First-principles data

1. SrY2F8 (C2), (001) surface, 10.3 Å film: HSE12 computed bandgap 9.14 eV
2. PdMg₃ (P6₃/mmc, hexagonal): r2SCAN+SOC computed bandgap 0.00 eV
3. Ta₂Si (100) (I4/mcm, tetragonal), 6.1 Å slab: HSE06 computed bandgap 0.00 eV [lab value: bulk Ta2Si (I4/mcm): band gap 0 eV (metallic, no gap)]
4. TaMgGe (100) (P4/nmm, tetragonal), 11.9 Å slab: HSE12s computed bandgap 0.00 eV